Computed values

At the hybrid DFT (HSE06) level, KCd3InO5 [R3m, no. 160] shows a calculated lowest direct bandgap of 0.05 eV.